First-principles data

CrO2Zn (space group No. 65) by EV93 -> net magnetic moment μ 0.0 μB per atom
HfZr2VN4 (space group C2), spins alternating (110) planes by HISS -> net magnetic moment μ 0.0 μB per atom
Fe6PdPt (space group No. 225) by v2-sregTM -> net magnetic moment μ 2.1 μB per atom
OPbTi3 (space group No. 221), lattice parameters set to Ti3SnO values by optB88-vdW -> net magnetic moment μ 0.4 μB per atom
hexagonal F6MnRb2, moments aligned ferromagnetically by r2SCAN+rVV10 -> net magnetic moment μ 0.3 μB per atom
MnSe4Si (space group No. 12) by HSE -> net magnetic moment μ 0.5 μB per atom
CoMoRu (space group No. 194), lattice parameters set to TaRuCo values by r²SCAN -> net magnetic moment μ 0.0 μB per atom
HfCo3B2 (space group P6/mmm), on the lattice of VCo3B2 by HSE -> net magnetic moment μ 0.2 μB per atom
Mn4P3 (space group No. 12) by GGA-PBEsol (remark: doubtful: the run may have ended in a false, metastable or unconverged electronic or spin state) -> net magnetic moment μ 0.8 μB per atom
CoNi5Al2 (space group I4/mmm) by r²SCAN -> net magnetic moment μ 0.4 μB per atom
AuFeRh (space group No. 129) by r²SCAN (remark: doubtful: it relaxed to a cell whose proportions differ from the given one's by over 8%) -> net magnetic moment μ 1.4 μB per atom
wolframite-type MoNiO4, pressure: 5 GPa by PBEsol+U -> net magnetic moment μ 0.3 μB per atom